Calculated properties

* PdPtSi2(010) surface [P21/m], 5.3 Å thick: DFT-r2SCAN density of states N(E) averaged over approximately EF ± 0.2 eV 0.366 states/eV per atom
* PdPtTe4(010) surface [P21/c], 9.9 Å thick: LAK work function φ 4.5 eV